First-principles data

1. CoAg6Al intermetallic (P4/mmm, no. 123), ε_biax = +2.25% in the (001) plane, all other strains zero: EAM (force field) strain energy E_s 11.11 meV atom⁻¹, mean in-plane stress σ_∥ (positive = tensile) 4.556 GPa
2. LiAgB2S4 (I-4, no. 82), +3.38% [110]/[001] shear strain: r2SCAN strain energy E_s 2.644 meV atom⁻¹, shear stress 1.710 GPa
3. RuFeP4 (P2/m), -1% biaxial strain in the (001) plane: PBEsol strain energy E_s 4.123 meV atom⁻¹, mean in-plane stress σ_∥ (positive = tensile) -4.990 GPa
4. BaNiO3 (P63mc), -1% biaxial strain in the (10-10) plane: PET-OMat-S (machine-learned potential) (remark: doubtful) strain energy E_s 1.698 meV atom⁻¹, mean in-plane stress σ_∥ (positive = tensile) -2.070 GPa
5. Ti5VAg8 intermetallic (Cmmm, no. 65), (001) biaxial strain, ε = -1.2%: SevenNet-0 (machine-learned potential) (remark: not the ground state) strain energy E_s 2.362 meV atom⁻¹, mean in-plane stress σ_∥ (positive = tensile) -1.874 GPa
6. CH3F2NOS (P-1), +2% biaxial strain in the (100) plane: MACE-MPA-0+D3(BJ) (machine-learned potential) (remark: doubtful: it relaxed to a cell whose proportions differ from the given one's by over 8%) strain energy E_s 0.729 meV atom⁻¹, mean in-plane stress σ_∥ (positive = tensile) 0.460 GPa
7. alpha-Mg2V2O7 (P21/c), -2% uniaxial strain along [010]: PBEsol strain energy E_s 1.983 meV atom⁻¹, tension-positive uniaxial stress -2.696 GPa
8. Li2SnF6 (P321), +1% biaxial strain in the (10-10) plane: PBEsol strain energy E_s 0.457 meV atom⁻¹, mean in-plane stress σ_∥ (positive = tensile) 0.622 GPa